Calculated properties

When InNaS2 (space group No. 122) is calculated with r²SCAN, the electronic permittivity by r2SCAN is 4.19.
When indium(II) sulfide (InS) (space group No. 58) is calculated with r²SCAN, the electronic permittivity by r2SCAN is 7.84.
When Nb3SeI3Cl4 (space group No. 156) is calculated with r²SCAN, the electronic permittivity by r2SCAN is 7.23.
When Ti3Zn2O8 (space group No. 186) is calculated with r²SCAN, the electronic permittivity by r2SCAN is 5.25.
When CaTe2O5 (space group No. 14) is calculated with r²SCAN, the electronic permittivity by r2SCAN is 3.55.
We ran r²SCAN on Rb4SCl2 (space group No. 141) and found that its electronic permittivity by r2SCAN is 2.60.
We ran r²SCAN on Cs2AgTaSe4 (space group Fddd) and found that its electronic permittivity by r2SCAN is 4.00.
When Al4La2Ba6O15 (space group No. 9) is calculated with r²SCAN, the electronic permittivity by r2SCAN is 3.75.
When GaNaTe2 (space group No. 122) is calculated with r²SCAN, the electronic permittivity by r2SCAN is 6.15.
We ran r²SCAN on Zn2CaSe3 (space group No. 9) and found that its electronic permittivity by r2SCAN is 5.45.
When Ga2Se3 (space group P21/m) is calculated with r²SCAN, the electronic permittivity by r2SCAN is 5.58. Measurements on Ga2Se3 (phase not stated) find an electronic permittivity of 8.9.
We ran r²SCAN on sulvanite-type Cu3TaS4 (space group P-43m) and found that its electronic permittivity by r2SCAN is 5.81.